Computed values

We ran LDA on a (010)-oriented FeCoNi surface [Imm2] (7.0 Å thick) and found that its work function is 5.1 eV.

When a (100)-oriented ordered HgSe0.8Te0.2 surface [I-4m2] (4.4 Å thick) is calculated with LDA, the ionization potential is 5.4 eV.

When Cs6CdZnBr10 [I-42m] is calculated with PBE, the lattice constant a is 9.889 Å and the lattice constant c is 15.79 Å.

We ran PBEsol on titanium substituting for manganese (site 1 of 3) in Mn6CuAlC2 [P4/mmm] (1 in every 24 substituted) and found that its lattice constant a is 3.757 Å, its lattice constant c is 7.644 Å, its mean distance from the doped site to its 2 nearest neighbours is 2.019 Å and its change in volume per atom is 0.790 %.